Computed values

LaHf3N4 in P6_3/mmc
functional: r2SCAN, quasi-harmonic to first order
α_V/3 at 300 K (r2SCAN): 7.0 ppm/°C
r2SCAN average linear TEC in the range 300–1000 K: 7.96 ppm/°C
mode-averaged Grüneisen parameter at 300 K calculated with the r²SCAN functional: 1.68
thermal pressure coefficient αK_T at 300 K calculated with r²SCAN: 4.42 MPa/K

hexagonal perovskite RbMgH3 in P63/mmc
functional: r2SCAN with independent particles and HSE06's gap, at long wavelengths
long-wavelength birefringence in the independent-particle approximation: 0.002
long-wavelength refractive index (IPA): 1.79

Pt8Si2B in C2/m
functional: r2SCAN
formation energy from the elements: -0.47 eV per atom

NdSb in Fm-3m
functional: PBEsol
phonon-limited resistivity along the most conductive direction at 300 K: 21.78 μΩ cm
electrical resistivity anisotropy ratio (max/min): 1.00
Ziman resistivity ρ_e-ph at T = 77 K: 3.81 μΩ cm
temperature coefficient of the phonon-limited resistivity at 300 K: 0.353 % per K
electron momentum relaxation time at 300 K (Drude model): 33.3 fs
Drude plasma frequency ω_p from PBEsol: 2.60 eV

Tl2BeSnTe4 in I-42m, (100) face
functional: r2SCAN+rVV10
specific surface energy: 0.32 J m-2

ZrGeO3 in R-3
functional: r2SCAN+U+rVV10
G: 25 GPa
modulus of elasticity in tension: 63 GPa

PaPb3 in Pm-3m
functional: OFR2
volumetric mass density: 13.26 g/cm^3
electronic density of states at the Fermi level N(E_F): 0.98 per eV per atom

Hg2SeS in P3m1
functional: r2SCAN+rVV10
magnetic moment: 0.00 μB per atom